Simulation summary

We ran DFT-PBE on the scandium sulfide ScS (space group Fm$\bar{3}$m, No. 225) (with the lattice vectors of ScSe) and found that its electronic DOS in a window of about ±0.2 eV centered on the Fermi energy is 0.685 states/eV per atom and its mean Fermi velocity ⟨v$_F$⟩ is 5.915 10⁵ m/s. When the lithium aluminum germanide LiAlGe (space group P4/nmm, No. 129) is calculated with LAK (remark: doubtful), the electronic DOS in a window of about ±0.2 eV centered on the Fermi energy is 0.081 states/eV per atom. When ordered Nb$_{0.5}$Ta$_{0.5}$Mo (space group Cmmm, No. 65) is calculated with DFT-r2SCAN, the electronic DOS in a window of about ±0.2 eV centered on the Fermi energy is 0.662 states/eV per atom, the arithmetic mean of the Voigt and Reuss shear moduli is 71.93 GPa, the E$_{VRH}$ is 195.3 GPa, the unscreened plasma energy averaged over polarisation directions is 7.582 eV, the ρ$_{0λ}$ averaged over transport directions is 7.005 10⁻¹⁶ Ω m² and the Voigt-Reuss-Hill Poisson ratio ν$_{VRH}$ is 0.358. We ran DFT-PBEsol on bct In (under +4.5% shear between [001] and [100]) and found that its electronic DOS in a window of about ±0.2 eV centered on the Fermi energy is 0.435 states/eV per atom, its mean Fermi velocity ⟨v$_F$⟩ is 15.01 10⁵ m/s, its strain energy is 1.673 meV/atom and its shearing stress (τ) is 0.514 GPa. When β-LiPb (space group Pm$\bar{3}$m, No. 221) is calculated with LAK, the electronic DOS in a window of about ±0.2 eV centered on the Fermi energy is 0.347 states/eV per atom and the mean Fermi velocity ⟨v$_F$⟩ is 14.41 10⁵ m/s. When the Cu-Rh-Al compound CuRhAl$_2$ (space group P4/mmm, No. 123) is calculated with RPBE, the electronic DOS in a window of about ±0.2 eV centered on the Fermi energy is 0.384 states/eV per atom and the mean Fermi velocity ⟨v$_F$⟩ is 6.684 10⁵ m/s. When ordered Ta$_{0.5}$Nb$_{0.5}$C (space group P$\bar{6}$m2, No. 187) is calculated with DFT (LDA), the electronic DOS in a window of about ±0.2 eV centered on the Fermi energy is 0.447 states/eV per atom and the mean Fermi velocity ⟨v$_F$⟩ is 6.031 10⁵ m/s. We ran DFT-r2SCAN on PbAl2C2 (space group P-3m1) and found that its electronic DOS in a window of about ±0.2 eV centered on the Fermi energy is 0.213 states/eV per atom. When the hafnium niobium nitride HfNbN (space group P4/nmm, No. 129) is calculated with DFT-PBEsol, the electronic DOS in a window of about ±0.2 eV centered on the Fermi energy is 0.471 states/eV per atom, the arithmetic mean of the Voigt and Reuss shear moduli is 112.3 GPa, the E$_{VRH}$ is 288.8 GPa, the C11 is 341.0 GPa, the C12 is 166.8 GPa and the C13 is 146.5 GPa. As measured, Ag (Fm-3m) has a plasma energy of 9.01 eV. We ran PBE+D3(BJ) on Ag and found that its electronic DOS in a window of about ±0.2 eV centered on the Fermi energy is 0.264 states/eV per atom, its mean Fermi velocity ⟨v$_F$⟩ is 14.22 10⁵ m/s, its unscreened plasma energy averaged over polarisation directions is 9.203 eV and its ρ$_{0λ}$ averaged over transport directions is 8.384 10⁻¹⁶ Ω m². When D019 Ni3Zr (space group P63/mmc) is calculated with DFT-PBE, the electronic DOS in a window of about ±0.2 eV centered on the Fermi energy is 0.269 states/eV per atom. We ran DFT-PBEsol on the Mg-Ag-Sn compound MgAgSn (space group F$\bar{4}$3m, No. 216) (with the lattice vectors of MgCuSn) and found that its electronic DOS in a window of about ±0.2 eV centered on the Fermi energy is 0.314 states/eV per atom and its mean Fermi velocity ⟨v$_F$⟩ is 10.88 10⁵ m/s. We ran WC on the Au-Zn compound AuZn (space group Pm$\bar{3}$m, No. 221) (with the lattice vectors of CuZn) and found that its electronic DOS in a window of about ±0.2 eV centered on the Fermi energy is 0.195 states/eV per atom and its mean Fermi velocity ⟨v$_F$⟩ is 16.31 10⁵ m/s. We ran rSCAN on L12 ScPt$_3$ (space group Pm$\bar{3}$m, No. 221) and found that its electronic DOS in a window of about ±0.2 eV centered on the Fermi energy is 0.659 states/eV per atom and its mean Fermi velocity ⟨v$_F$⟩ is 4.110 10⁵ m/s. We ran DFT-r2SCAN on antiperovskite Ti$_3$InC and found that its electronic DOS in a window of about ±0.2 eV centered on the Fermi energy is 0.635 states/eV per atom. We ran DFT-PBE on D022 TiAl$_3$ (space group I4/mmm, No. 139) and found that its electronic DOS in a window of about ±0.2 eV centered on the Fermi energy is 0.438 states/eV per atom and its mean Fermi velocity ⟨v$_F$⟩ is 4.617 10⁵ m/s.